Calculated properties

r2SCAN+rVV10 gives half-Heusler HfNiSn in F-43m a heat of formation of -0.7 eV/atom.
r2SCAN+rVV10 predicts that orthorhombic PSc₂Si in Cmcm has a heat of formation of -1.3 eV/atom.
r2SCAN+U gives La15Ni8O32 in Cm a heat of formation of -2.9 eV/atom.
r2SCAN+rVV10 gives monoclinic AgTeY₄ in P2₁/m a heat of formation of -0.6 eV/atom.
DFT-r2SCAN predicts that NiGaAlO4 in Imma has a heat of formation of -2.3 eV/atom.
DFT-r2SCAN predicts that Zn2GeSiP4 in I-4 has a heat of formation of -0.3 eV/atom.
DFT-r2SCAN predicts that tetragonal Hf₂Sb₃Zn in P-4m2 has a heat of formation of -0.5 eV/atom.
DFT-r2SCAN predicts that orthorhombic Ru₂W in Immm has a heat of formation of 0.1 eV/atom.
DFT-r2SCAN gives SmBi3O6 in Pa-3 a heat of formation of -1.8 eV/atom.
DFT-PBEsol gives monoclinic C₄N₃Zr₈ in C2/m a heat of formation of -1.3 eV/atom.
DFT-r2SCAN gives orthorhombic DyNi₅P₂ in Immm a heat of formation of -0.8 eV/atom.
DFT-r2SCAN gives VMoC in P3m1 (no spin) a heat of formation of -0.4 eV/atom.
DFT-r2SCAN predicts that orthorhombic CN₄Si₂ in Aea2 has a heat of formation of -0.8 eV/atom.
r2SCAN+rVV10 gives orthorhombic BrOSc in Pmmn a heat of formation of -3.1 eV/atom.
DFT-r2SCAN gives PrSiS3 in P21/c a heat of formation of -1.6 eV/atom.
r2SCAN+rVV10 predicts that Hg4TeSe2S in I-42m has a heat of formation of -0.2 eV/atom.